O vacancy filled by one H in amorphous InGaZnO4, defect charge 0, Ga–H bond of 1.57 Å, H to nearest O 2.46 Å
functional: r²SCAN
remark: a learned potential made the glass
net Bader charge of H: -0.44 e